With RPBE on rescaled r2SCAN geometries, we obtain for a freestanding 1.39 nm thick membrane with (110) surface orientation, made of cubic Cu [Fm3̄m, no. 225] (11-layer slab) (remark: not checked against measurements) an energy per atom relative to the bulk crystal at 0 K of 0.140 eV/atom and a (E − E_bulk)/A at 0 K (A the nominal surface area) of 1.29 J m-2.

Calculations on a free-standing [111] nanowire (d = 1.04 nm) of cubic RhSi [P2₁3, no. 198] (54 atoms/cell, cell formula Rh₂₇Si₂₇) with PBEsol on rescaled r2SCAN geometries (remark: not checked against measurements; partly reconstructed from the ideal cut) yield an energy per atom relative to the bulk crystal at 0 K of 0.684 eV/atom and a (E − E_bulk)/A at 0 K (A the nominal surface area) of 2.24 J m-2.